DFT (r2SCAN) gives Pd$_2$Be (No. 139) an enthalpy of formation of -0.50 eV atom⁻¹.